Simulation summary

formula; space group; case; theory; surface energy per unit area [J/m^2]
tetragonal Ru3NbTa2(110) surface; P4/mmm; t_film = 4.3 Å; r2SCAN; 2.46